Calculated properties

Compound; Symmetry; System; Functional; Remark; Result
Y2Zr5O13; P1; -; DFT-r2SCAN; -; volume 12 Å³/atom
BaCr2RuO6; Pnma; -; r2SCAN+U; the magnetic order is undecided; "largest atomic moment 2.39 μB; magnetisation 0.00 T; lead of parallel spins over the best other order -37 meV per magnetic atom"
LaCr4N4; I4/m; -; DFT-r2SCAN; -; "density 6.64 g/cm³; cohesive energy 4.95 eV/atom; states at Fermi level 0.181 per eV per atom"
NiBSb2; P-1; -; r2SCAN+rVV10; -; formation energy 0.0 eV/atom
Nb12B2N5; Cm; non-spin-polarized; DFT-r2SCAN; -; formation energy -1.0 eV/atom
SrAlO2F; Pna2_1; -; DFT-r2SCAN; -; formation energy -3.5 eV/atom
niobyl phosphate; I-4m2; -; DD-RSH-CAM with spin-orbit coupling; -; calculated band gap 5.1 eV
aluminum oxide hydroxide(010) surface; Pmn2_1; -; DFT-r2SCAN; -; ionization energy 5.2 eV
FeSb3O6; Cc; -; r2SCAN+U+rVV10; -; calculated band gap 2.4 eV
FeGeS2; P-4; -; r2SCAN+rVV10; -; volume 20 Å³/atom
LaGeNbSe5; P-1; -; r2SCAN+rVV10; -; "density 5.62 g/cm³; energy above competing phases 77 meV/atom; cohesive energy 4.71 eV/atom; states at Fermi level 0.13 per eV per atom"
BiGeSbO6; P312; -; derived from AFQMC on cohesion (with the RPA's size correction); -; correlation contribution to the cohesive energy 2.43 eV per atom
MgAl2Se4; R-3m; -; r2SCAN+rVV10; -; bulk modulus 37 GPa
Cr6SbSe5(10-10) surface; P-62m; -; r2SCAN+rVV10; -; surface energy 0.8 J/m2
NaPd2Pb(110) surface; Fm-3m; -; r2SCAN+rVV10; -; surface energy 0.7 J/m2
AcRhO3; Pnma; -; DFT-r2SCAN; -; "energy to give off O2 3.71 eV per molecule; mass that the first step gives off as O2 6.3 %"
lanthanum indate; C2/m; -; DFT-r2SCAN; -; "density 5.91 g/cm³; cohesive energy 5.69 eV/atom"
Hg5ZnP2O; I212121; no spin; r2SCAN+rVV10; -; volume 26 Å³/atom
KAu3GeS4; C2/c; -; DFT-r2SCAN; -; "density 5.75 g/cm³; cohesive energy 3.47 eV/atom"
Be2AlO2N; R3m; -; DFT-r2SCAN; -; "shear modulus 185 GPa; Young's modulus 440 GPa"
tetrafluorosilane(100) surface; I-43m; -; r2SCAN+D4; -; surface energy 0.1 J/m2
HfFe3Ag2As4; Pm; -; r2SCAN+rVV10; -; net magnetic moment 0.0 μB/atom
GdTi4Fe5; P4/mmm; -; DFT-r2SCAN; -; formation energy -0.1 eV/atom
FeTiSnO6; P-31c; -; r2SCAN+U+rVV10; -; net magnetic moment 0.1 μB/atom